Crystal	Symmetry	System	Functional	Result
ordered Sn0.75Ge0.25Se	-	freestanding sheet	DFT (PBEsol)	calculated energy band gap 1.00 eV
WPb2	P6222	at 0.5 GPa	DFT (PBE)	density of states within about 0.2 eV of the Fermi energy 0.691 states/eV per atom